Computed values

We ran GAM on a (010)-oriented Ga3NPSb surface in Cm (thickness t = 7.5 Å) (remark: doubtful: it includes the strain energy of another functional's geometry) and found that its specific surface energy is 0.26 J m⁻². When rhombohedral indium(II) selenide is calculated with HSE06+D3(BJ), the theoretical maximum bandgap in the neighbourhood of the Fermi energy is 1.158 eV and the theoretical electronic gap between occupied and empty levels is 1.158 eV. In experiments on it, the band gap is 1.32 eV (rhombohedral, indirect). We ran r2SCAN0 on Sb at the Sn position in Zn2SnSe4 in I-42m (on 1 of 5 sublattice sites) (remark: doubtful) and found that its theoretical maximum bandgap in the neighbourhood of the Fermi energy is 1.483 eV. We ran DFT-PBEsol on a (100)-oriented Pt5Al surface in C2/m (thickness t = 11.5 Å) and found that its electronic DOS in a window of about ±0.2 eV centered on the Fermi energy is 0.814 states/eV per atom. When the (010) surface of PbSnSSe in P21/m (4.2 Å film) is calculated with DFT-PBEsol, the ionisation energy is 4.72 eV. We ran DFT-PBEsol on a (001) slab of Au4Ag3In2 (film thickness ~8 Å, plane indexed on the ordered lattice, Sn replacing the outermost Ag atoms) and found that its mean nearest-neighbor separation is 2.795 Å, its thickness excluding van der Waals radii is 7.752 Å and its substituent–host nearest-neighbor distance in the film is 2.755 Å. When a (110)-oriented Ti3Rh2Pd surface in P4/mmm (thickness t = 8.2 Å) is calculated with MACE-MPA-0 (machine-learned potential), the specific surface energy is 1.78 J m⁻². When Zr at the Hf position in Hf2CN4 in P-3m1 (on 1 of 8 sublattice sites) is calculated with DFT-HSE06, the theoretical maximum bandgap in the neighbourhood of the Fermi energy is 3.456 eV and the theoretical electronic gap between occupied and empty levels is 3.456 eV. We ran PET-OMAD-S (machine-learned potential) on a (001)-oriented TaV2Si6 surface in C222 (thickness t = 19.2 Å) and found that its specific surface energy is 2.16 J m⁻². We ran rMS-RPBEl on rutile-type iridium(IV) oxide and found that its electronic DOS in a window of about ±0.4 eV centered on the Fermi energy is 0.464 states/eV per atom. We ran DFT (LDA) on a neutral La vacancy (10-fold site) in La8Ge5Bi in I-4 (28-atom cell) (remark: doubtful: the average over energy may be far from the value at the Fermi level itself, and can even change the other way) and found that its electronic DOS in a window of about ±0.4 eV centered on the Fermi energy is 0.649 states/eV per atom. We ran DFT-HSE06 on CaPdPtGe2 in I-4m2 and found that its electronic DOS in a window of about ±0.4 eV centered on the Fermi energy is 0.401 states/eV per atom. When In at the Al position in ScW2Al4 in I4/mmm (on 1 of 16 sublattice sites) is calculated with DFT-r2SCAN, the electronic DOS in a window of about ±0.4 eV centered on the Fermi energy is 0.434 states/eV per atom. When Cd substituting for Ni in B20 NiSi in P213 (1 in 16) is calculated with DFT-r2SCAN, the lattice parameter a is 4.529 Å, the average of the 7 shortest interatomic distances from the doping site is 2.628 Å and the relative change in mean atomic volume is 4.397 %. We ran r2SCAN+D3(BJ)+SOC on the neutral Hf vacancy in Hf2PdH2 in I4/mmm (25-atom simulation cell, with respect to the elemental phases) (remark: doubtful: it includes the strain energy of another functional's geometry) and found that its ΔE_f is 1.82 eV. We ran DFT-HSE06 on titanium(II) telluride in Pnma and found that its electronic DOS in a window of about ±0.2 eV centered on the Fermi energy is 0.334 states/eV per atom.